Calculations on Ni6AgCu (P-1) with DFT (r2SCAN) yield a density of states within about 0.4 eV of the Fermi energy of 0.998 states/eV per atom, a spin polarization near the Fermi level of -68.54 % and a largest single-site spin moment (m_max) of 0.743 μ_B. With MACE-MPA-0 (machine-learned potential), we obtain for orthorhombic Mg4PbSe5 (Imm2) a bulk modulus B of 40 GPa.